compound & symmetry & system & method & RPBE energy relative to the mixture of competing phases [meV/atom] \\
\hline
Cr₂SiO₅ & No. 141 & compare: mixture & RPBE against the same mixture relaxed again & 19 \\
Mn₄ZnN₅ & No. 87 & compare: mixture & RPBE against the same mixture relaxed again & 67 \\
LiSi₇B₆ & No. 64 & compare: mixture & RPBE against the same mixture relaxed again & 52 \\
BiNaRb₂F₆ & No. 14 & compare: mixture & RPBE against the same mixture relaxed again & -18 \\
InNi₃Ge₂ & No. 191 & compare: mixture & RPBE against the same mixture relaxed again & -16 \\
Mg₆Sc₂N & No. 164 & compare: mixture & RPBE against the same mixture relaxed again & 10 \\